ordered Ge0.5Si2Sn0.5C2 in P3m1; DFT-LDA (remark: doubtful: it includes the strain energy of another functional's geometry); formation energy: 0.29 eV per atom
WPb2O5 in C2/m; r2SCAN meta-GGA (remark: doubtful: it includes the strain energy of another functional's geometry); formation energy: -1.90 eV per atom
Na3InSe2 in Pmmm; PBE+D4 (remark: doubtful: it includes the strain energy of another functional's geometry); formation energy: -0.55 eV per atom
TaCuAgPt in Pmmm; PET-OMat-S (machine-learned potential); formation energy: 0.01 eV per atom
ordered Ta0.4Nb0.6N in R-3m; LAK; formation energy: -0.97 eV per atom
Pb3C2Ge in P3m1; r2SCAN+rVV10 (remark: doubtful: it includes the strain energy of another functional's geometry); formation energy: 1.19 eV per atom
HfFe2BaO6 in P4/mmm; DFT (PBEsol) (remark: doubtful); formation energy: -2.05 eV per atom
InBP2 in P-3m1; rVV10; formation energy: 0.28 eV per atom
In2Ag3Au3 in P-6m2; PBE+D3 (remark: doubtful: it includes the strain energy of another functional's geometry); formation energy: -0.10 eV per atom
SnTiPbBaO6 in Aem2; SevenNet-l3i5 (machine-learned potential); formation energy: -2.22 eV per atom
NbYO4 in P-4m2; DFT-LDA (remark: doubtful: it includes the strain energy of another functional's geometry); formation energy: -3.41 eV per atom
ordered Cd0.5Zn0.5S in P3m1; DFT (PBEsol); formation energy: -0.69 eV per atom